[DFT-PBEsol] GaAl3N3P (Cm), +1.5% biaxial strain in the (010) plane (remark: without LO-TO splitting): top optical phonon = 629 cm⁻¹